[DFT-r2SCAN] amorphous In-Zn mixed oxide with a molar In-to-Zn ratio of 1:2, Zn atom (with a share of the trapped electrons; neighbours O at 1.93 and 2.00 Å; nearest metal Zn at 2.55 Å; 1.6 Å from the defect) at an O vacancy holding one H (charge -1; as H on metal; the missing O was bonded to 4 Zn; nearest metals Zn at 1.6 Å, Zn at 1.6 Å, Zn at 1.8 Å, Zn at 2.1 Å and Zn at 3.3 Å) (remark: such values missed their lab check; a learned potential made the glass; it may ionize in a larger cell; metals trap two of the electrons, and in HSE06 such forms are almost never as stable as charge +1): nuclear quadrupole coupling constant C_Q of ⁶⁷Zn = 36.7 MHz, quadrupole asymmetry parameter η = 0.31
[r2SCAN+rVV10 with HSE06 band edges] tetragonal ordered Mg₀.₅Zn₀.₅Se [P4̄m2], substitutional gold on the zinc site, an ordered alloy (remark: this method missed its lab check): highest stable charge state = 1 e, lowest charge state that is stable = -1 e
[HSE06 ΔSCF on r2SCAN+rVV10 geometries] clean (110) face of SnO₂ in the rutile structure, F atom (in C5HF6O2; bonded to C; one of 6 alike) of reacted hexafluoroacetylacetone (enol) (split into C5HF6O2 (on Sn) and H (on O)), coverage 0.78 per nm² (remark: not checked against measurements; other products may be lower): core-level F 1s binding-energy shift relative to F bonded to C in gaseous Hhfac, a mean over 6 such atoms = -0.67 eV
[DFT-r2SCAN] hexagonal La2O3 [P-3m1], Y on La's site next to interstitial O, in its lowest form at each charge (remark: not checked against measurements): Ω_rel at q = 0 = 7.0 Å3, slope of the defect formation energy versus biaxial strain in the (001) plane (tensile positive) for charge state 0 = -10 meV/%, lowest slope of formation energy vs. tensile strain among defect orientations, uniaxial stress along [100], charge 0 = -38 meV/%, rate of change of the formation energy with uniaxial-stress tensile strain along [100], q = 0, highest value over orientations = 18 meV/%
[r2SCAN with HSE06 band edges] alpha-aluminum fluoride [R3̄c], substitutional niobium on the aluminum site: zero-phonon line for hole capture in charge state 0 = 6.04 eV, dFC (hole capture, initial charge state 0) = 1.46 eV, mean phonon energy ħω for hole capture at q = 0 = 81 meV, lower-bound estimate of the Huang–Rhys parameter S for hole trapping in charge state 0 = 18.0, classical barrier for nonradiative hole capture in charge state 0 = 3.59 eV, full width at half maximum of the emission band at 300 K for hole capture at charge 0 = 0.85 eV
[DFT-r2SCAN] cubic indium phosphide [F4̄3m], phosphorus interstitial, charge 0, Cs symmetry, atom: the defect's P, with 1 P and 3 In as neighbours: single-atom spring constant k_max along the stiffest direction with all other atoms clamped = 18.3 eV/Å², second-largest eigenvalue of the single-atom Hessian (all other atoms frozen) = 8.27 eV/Å², on-site force constant along the softest direction (all other atoms fixed) = 1.73 eV/Å²
[DFT-r2SCAN] amorphous In-Ga oxide (In:Ga = 2:1), O atom (bonded to 3 In and 1 Ga; 3.11 Å from the defect) at an O vacancy (charge +2; the missing O was bonded to 2 In and 1 Ga; nearest metals Ga at 2.0 Å, In at 2.3 Å, In at 2.6 Å, Ga at 2.9 Å and Ga at 3.7 Å) (remark: not checked against measurements; a learned potential made the glass; without the cell's charged background, about 0.2 eV higher per unit of positive charge; with the core hole its sign may differ): initial-state O 1s core-level binding energy shift relative to the O average in the defect-free film = 0.15 eV, initial-state contribution to the O 1s binding energy shift, referenced to the same atom with no defect present = 0.22 eV
[r2SCAN+rVV10] Ge(001)-(2×1), bare except at the reaction site, reaction NH* → N* + H* (decomposition of an adsorbed fragment; the group's H moves to a surface Ge atom that is bonded to its site) bridging neighbouring atoms of two dimers in one row (Ge and Ge), 2.56 nm² cell (remark: the surface rearranged as it relaxed): interatomic distance of the newly created H-Ge bond in the reaction product = 1.54 Å
[DFT-PBEsol] Rh [Fm-3m], randomly placed I atoms on Rh sites, 2.9 per 100 lattice sites: closest I···I contact = 3.13 Å, smallest separation between any iodine atom and its nearest rhodium neighbour = 2.55 Å, closest Rh···Rh contact = 2.60 Å
[r2SCAN+rVV10 + harmonic transition-state theory on rescaled r2SCAN geometries and vibrations] hexagonal zirconium diboride [P6/mmm], migration of the oxygen interstitial, in the fastest direction, within the (001) plane, under 1 bar of O2, as if the solution stayed dilute and no compound formed (remark: not checked against measurements): log₁₀[Φ/(atoms m⁻¹ s⁻¹)] at 100 °C = -13.8, log₁₀[Φ/(atoms m⁻¹ s⁻¹)] at 400 °C = 0.1, log₁₀[Φ/(atoms m⁻¹ s⁻¹)] at 800 °C = 6.6
[r2SCAN+rVV10] Bi/1T-PtSe₂ monolayer (single adatom): d_min(adatom–Se) at the lowest-energy adsorption site = 3.08 Å, height h at the preferred adsorption site, above the top atom of the clean surface = 2.29 Å, Bader charge at the lowest-energy site = 0.35 e, magnitude of the Hirshfeld atomic spin population N↑ − N↓ of the adatom at the minimum-energy site = 1.78 μB
[r2SCAN on r2SCAN+rVV10 geometries] bare MgO(100), surface O atom (bonded to 4 Mg, and to Hf of the adsorbate; 0.4 Å above the adsorbate-free surface's top heavy atom) beside intact adsorbed Hf(NEtMe)4, coverage 0.71 per nm²: ground-state q_Bader(O) = -1.61 e, Bader atomic charge q(O) in the core-hole final state, hole charge counted = -0.94 e
[HSE06 on r2SCAN+rVV10 geometries] an antiparallel bilayer of CdI2-type ZnCl2 on GaS in AbbA CbA stacking, sites lettered from the bottom, anions in capitals, strained to a common lattice (remark: not checked against measurements): theoretical band-gap energy = 3.25 eV
[collision-limit rate theory on ωB97M-V//ωB97X-D3(BJ)] In(OH)₂F + H₂O → In(OH)₃ + HF (gas-phase protonolysis) (remark: this method missed its lab check on rates; no saddle was found, and the real rate may be far lower): decadic logarithm of an upper limit on the probability that a collision results in reaction at 100 °C in the high-pressure limit = -4.9, decadic logarithm of an upper limit on the probability that a collision results in reaction at 200 °C in the high-pressure limit = -4.0, decadic logarithm of an upper limit on the probability that a collision results in reaction at 300 °C in the high-pressure limit = -3.4, decadic logarithm of an upper limit on the probability that a collision results in reaction at 400 °C in the high-pressure limit = -2.9
[PBE0-D3(BJ)/SMD//B3LYP-D4] the aqueous cleavage of the Si-N bond of SiF3-N(SiH3)2 (a cluster model of silicon nitride) by water, 4 further explicit waters, in pure water, an alternative to the lowest path found, associative path (remark: this method missed its lab check; ωB97M-V's Si-N barriers are far below those from measured etch rates): Gibbs free energy barrier at 25 °C (largest rise from the reactants or any preceding minimum) = 39.8 kJ/mol
[DFT-r2SCAN] amorphous In-Ga oxide (In:Ga = 1:5), Ga atom (bonded to 4 O; 3.15 Å from the defect) at interstitial H (charge +1; as a hydroxyl; nearest metals Ga at 2.4 Å, Ga at 2.5 Å, Ga at 2.6 Å, In at 2.8 Å and Ga at 2.8 Å) (remark: such values missed their lab check; a learned potential made the glass): C_Q(⁷¹Ga) = -19.4 MHz, quadrupole asymmetry parameter η = 0.81